Computed values

Calculations on MgTiPdIn intermetallic (space group P4mm) with r2SCAN yield a zz component of the In electric-field-gradient tensor in its principal axis system of -4.97 ×10²¹ V/m², an asymmetry parameter η of the In EFG tensor of 0.00, a modulus of the indium nuclear quadrupole coupling e²Qq/h of 92.8 MHz and a highest In NQR frequency of 15.5 MHz.
With r2SCAN, we obtain for ZrWCr intermetallic (space group Imma) a zz component of the Cr electric-field-gradient tensor in its principal axis system of -2.50 ×10²¹ V/m², an asymmetry parameter η of the Cr EFG tensor of 0.60, a modulus of the chromium nuclear quadrupole coupling e²Qq/h of 9.06 MHz and a highest Cr NQR frequency of 4.80 MHz.
With r2SCAN+U+rVV10, we obtain for Mn2SnCl6 (manganese tin chloride) (space group P-31m) a zz component of the Mn electric-field-gradient tensor in its principal axis system of 0.22 ×10²¹ V/m², an asymmetry parameter η of the Mn EFG tensor of 0.00, a modulus of the manganese nuclear quadrupole coupling e²Qq/h of 1.72 MHz, a highest Mn NQR frequency of 0.515 MHz, a zz component of the Sn electric-field-gradient tensor in its principal axis system of -0.34 ×10²¹ V/m² and an asymmetry parameter η of the Sn EFG tensor of 0.00.
Calculations on Pd8Au2Se (palladium gold selenide) (space group Imm2) with r2SCAN yield a zz component of the Se electric-field-gradient tensor in its principal axis system of 3.22 ×10²¹ V/m² and an asymmetry parameter η of the Se EFG tensor of 0.57.